Computed values

## ZnIr₂Sn₂ (P-3m1), neutral carbon interstitial defect, pure-element reservoirs, 30-atom supercell
DFT-r2SCAN results
remark: doubtful
energy of formation: 2.81 eV

## Mg₉In₂Al (P4/mmm), neutral nitrogen interstitial defect, pure-element reservoirs, 48-atom supercell
DFT-PBEsol results
energy of formation: -0.75 eV

## In3Ga2N5 (Imm2), neutral N vacancy (site 1 of 3), 30-atom cell, from the pure elements
DFT-PBEsol results
energy of formation: 2.07 eV

## WV₃SeTe₇ (R3m), neutral selenium-on-tellurium antisite defect (site 7 of 7), pure-element reservoirs, 36-atom supercell
DFT-HSE06 results
remark: doubtful: it includes the strain energy of another functional's geometry
energy of formation: -0.68 eV

## Li₅Tl₂ (R-3m), neutral lithium monovacancy (site 1 of 3), 28-atom supercell, Li-rich conditions
rVV10 results
remark: doubtful: it includes the strain energy of another functional's geometry
energy of formation: 0.71 eV

## InGa₃Al₃Sb₇ (Imm2), neutral gallium monovacancy (site 3 of 3), pure-element reservoirs, 28-atom supercell
PET-OMAD-S (machine-learned potential) results
energy of formation: 2.36 eV

## BaMgAuAg (R3m), neutral barium monovacancy, pure-element reservoirs, 32-atom supercell
DFT-PBEsol results
energy of formation: 2.70 eV

## Hf2FePtSb2 (I-42d), neutral Hf-on-Fe antisite, 24-atom cell, from the pure elements
DFT-r2SCAN results
energy of formation: 4.39 eV

## Ta2W2MoS10, neutral Ta vacancy (site 1 of 2) in a sheet, 30-atom cell, from the pure elements
PET-OMat-S (machine-learned potential) results
energy of formation: 6.11 eV

## Hf₂TaSe₃Te₃ (P3m1), neutral tellurium monovacancy (site 1 of 3), pure-element reservoirs, 36-atom supercell
PET-MAD-S 1.6 (machine-learned potential) results
remark: doubtful: it includes the strain energy of another functional's geometry
energy of formation: 2.93 eV

## HfMn₄In (F-43m), neutral indium-on-hafnium antisite defect, pure-element reservoirs, 24-atom supercell
DFT-HSE06 results
remark: doubtful: it includes the strain energy of another functional's geometry
energy of formation: 1.15 eV

## CdIn₄Sb₄Se (Cm), neutral argon interstitial defect, pure-element reservoirs, 30-atom supercell
BEEF-vdW results
remark: doubtful: it includes the strain energy of another functional's geometry
energy of formation: 2.22 eV

## Ba₃Au₂Zn₂As₄ (P-3m1), neutral arsenic monovacancy (3-fold site), pure-element reservoirs, 33-atom supercell
DFT-PBEsol results
remark: doubtful
energy of formation: 2.65 eV

## BaClBr (Pnma), neutral bromine monovacancy, pure-element reservoirs, 24-atom supercell
r²SCAN+D4 results
energy of formation: 4.49 eV

## YBiO₂F₂ (P-4m2), neutral yttrium monovacancy, pure-element reservoirs, 24-atom supercell
DFT-HSE06 results
remark: doubtful: it includes the strain energy of another functional's geometry
energy of formation: 10.57 eV

## Ni4Ga3Ge (R3), neutral Ge-on-Ni antisite (next to 6 Ga, 1 Ge and 6 Ni), 32-atom cell, from the pure elements
MACE-MPA-0 (machine-learned potential) results
energy of formation: 2.40 eV

## Cd5HgS3Se3 (P3m1), neutral Cd interstitial, 36-atom cell, from the pure elements
PET-OMAD-S (machine-learned potential) results
energy of formation: 1.00 eV

## Y₆As₂SbBi₃ (P-1), neutral yttrium monovacancy (next to 3 As and 3 Bi), pure-element reservoirs, 36-atom supercell
MACE-MPA-0 (machine-learned potential) results
energy of formation: 3.88 eV

## Au3Ag2 (P4/m), neutral Au vacancy (next to 8 Ag and 4 Au), 30-atom cell, Au-rich
DFT-r2SCAN results
energy of formation: 0.92 eV

## PbSnSSe (P2₁/m), neutral tin monovacancy, pure-element reservoirs, 32-atom supercell
DFT (LDA) results
remark: doubtful: it includes the strain energy of another functional's geometry
energy of formation: 1.69 eV

## Mg₂Cd₂SeTe₃ (R3m), neutral interstitial selenium, pure-element reservoirs, 32-atom supercell
r²SCAN+SOC results
remark: doubtful: it includes the strain energy of another functional's geometry
energy of formation: 1.18 eV

## In₅GaN₅Sb (P3m1), neutral nitrogen monovacancy (site 4 of 5), pure-element reservoirs, 36-atom supercell
PET-MAD-S 1.6 (machine-learned potential) results
energy of formation: 1.50 eV

## TaMoS₂Te₂ (Pm), neutral hydrogen interstitial defect, pure-element reservoirs, 24-atom supercell
DFT-HSE06 results
remark: doubtful: it includes the strain energy of another functional's geometry
energy of formation: -0.32 eV

## W₃MoC₄ (P-6m2), neutral molybdenum monovacancy, pure-element reservoirs, 32-atom supercell
MACE-MPA-0 (machine-learned potential) results
energy of formation: 4.79 eV

## YHf5N6 (C2/m), neutral Hf vacancy (site 1 of 3), 36-atom cell, from the pure elements
DFT-PBEsol results
remark: doubtful
energy of formation: 2.55 eV

## Zr₂Pd₂Ag₂InAl (P-4m2), neutral indium-on-palladium antisite defect, pure-element reservoirs, 32-atom supercell
DFT-HSE06 results
remark: doubtful: it includes the strain energy of another functional's geometry
energy of formation: 1.79 eV

## LaScGa₆ (P4/mmm), neutral nitrogen interstitial defect, pure-element reservoirs, 32-atom supercell
PET-OMat-S (machine-learned potential) results
energy of formation: 0.15 eV

## In₆Al₂P₇Sb (R3m), neutral antimony-on-indium antisite defect (site 4 of 6), pure-element reservoirs, 48-atom supercell
r²SCAN+D3(BJ)-ATM results
energy of formation: 1.47 eV

## Ca₅InGa₂ (Fmmm), neutral interstitial indium, pure-element reservoirs, 32-atom supercell
DFT-r2SCAN results
energy of formation: 0.45 eV

## Ca₂AgO₆At (R3), neutral silver monovacancy, pure-element reservoirs, 40-atom supercell
DFT-PBEsol results
energy of formation: 1.51 eV

## Ti3VC2P2 (P3m1), neutral V-on-Ti antisite (site 3 of 3), 32-atom cell, from the pure elements
PET-MAD-S 1.6 (machine-learned potential) results
energy of formation: 0.94 eV

## BaSrBiAt (R3m), neutral barium-on-strontium antisite defect, pure-element reservoirs, 28-atom supercell
DFT-r2SCAN results
energy of formation: -0.21 eV